Computed values

A thin (010)-oriented layer of Sr2Ag2Ge (about 12 Å thick (on the ordered crystal's own axes), with Cd for the outermost Ag) was studied in GGA-PBEsol, where its average nearest-neighbour interatomic distance equals 2.918 angstrom, its thickness between the outermost atoms equals 10.69 angstrom and its nearest-neighbour separation between a substitutional atom and the host film equals 2.748 angstrom.